Computed values

GGA-PBEsol run on AuF4Sr (space group #140), neutral vacant strontium site (Va_Sr), cell size N_atoms = 24 finished: density of states within about 0.4 eV of the Fermi level = 0.449 states/eV per atom
HSE12 run on ordered PbS0.8Se0.2 (100) surface (space group #87), 9.4-Å-thick slab finished: calculated smallest direct gap = 1.986 eV